Simulation summary

r²SCAN, against HSE06's band edges predicts that the point defect N_{i} in Sn3GeO5 (P21, no. 4) has a deepest defect level measured from the nearest band edge of 1.11 eV.
r²SCAN, against HSE06's band edges gives K on Ca's site in CaO3 (Aea2) a deepest defect level measured from the nearest band edge of 1.36 eV and an acceptor ionization energy ΔE_A from the valence band edge of 1.36 eV.
r²SCAN, against HSE06's band edges gives the point defect Al_{i} in Hf7SiO16 (P1, no. 1) a deepest defect level measured from the nearest band edge of 1.44 eV.
a hydrogen-like model (on r²SCAN+rVV10's band mass) predicts that interstitial H in AgIn2AsS2 (I-4m2) (remark: a hydrogen-like estimate) has a deepest defect level measured from the nearest band edge of 0.01 eV and a donor energy level below the bottom of the conduction band of 0.01 eV.
a hydrogen-like model (on r²SCAN+rVV10's band mass) predicts that the point defect Pd_{Ag} in Ag3Sn2Si3P6 (I-43m, no. 217) (remark: a hydrogen-like estimate) has a deepest defect level measured from the nearest band edge of 0.03 eV and an acceptor transition level of the dopant relative to the valence-band maximum of 0.03 eV.
r²SCAN+rVV10, against HSE06's band edges gives the point defect H_{i} in Sc2TeS2 (Immm, no. 71) a deepest defect level measured from the nearest band edge of 0.29 eV, a donor energy level below the bottom of the conduction band of 0.29 eV, an acceptor ionization energy ΔE_A from the valence band edge of 1.24 eV and a H⁺ interstitial formation energy at the valence band edge of 0.46 eV.
r²SCAN+rVV10, against HSE06's band edges predicts that the point defect Al_{i} in ordered InAs0.75P0.25 (Pmm2, no. 25) has a deepest defect level measured from the nearest band edge of 0.07 eV.
r²SCAN+rVV10, against HSE06's band edges gives the point defect Pd_{Ag} in Ag2CdSnSeS3 (Cm, no. 8) a deepest defect level measured from the nearest band edge of 0.39 eV, a donor energy level below the bottom of the conduction band of 0.74 eV, a classical barrier for nonradiative carrier capture of 0.55 eV and an acceptor-related photoluminescence band maximum ħω_max of 0.58 eV.
r²SCAN+rVV10, against HSE06's band edges gives the point defect Zn_{Ga} in barium gallium fluoride BaGaF5 (P212121, no. 19) a deepest defect level measured from the nearest band edge of 3.65 eV, an acceptor ionization energy ΔE_A from the valence band edge of 3.65 eV, a classical barrier for nonradiative carrier capture of 1.66 eV and an acceptor-related photoluminescence band maximum ħω_max of 3.31 eV.
r²SCAN+rVV10, against HSE06's band edges predicts that the point defect Ge_{As} in Sm2As4O9 (P-1, no. 2) (remark: 4f levels left out) has a deepest defect level measured from the nearest band edge of 1.52 eV, a donor energy level below the bottom of the conduction band of 3.88 eV and an acceptor transition level of the dopant relative to the valence-band maximum of 1.52 eV.
r²SCAN+rVV10, against HSE06's band edges predicts that the point defect Pb_{Bi} in strontium bismuth oxide SrBi2O4 (C2/m, no. 12) has a deepest defect level measured from the nearest band edge of 1.21 eV, a donor energy level below the bottom of the conduction band of 2.54 eV, an acceptor ionization energy ΔE_A from the valence band edge of 1.21 eV, a classical barrier for nonradiative carrier capture of 1.13 eV and an acceptor-related photoluminescence band maximum ħω_max of 1.80 eV.
r²SCAN+rVV10, against HSE06's band edges gives the point defect Cl_{S} in SiSeS (P21/c, no. 14) a deepest defect level measured from the nearest band edge of 1.78 eV, an E_C − E_D of the dopant of 1.91 eV and an acceptor ionization energy ΔE_A from the valence band edge of 2.54 eV.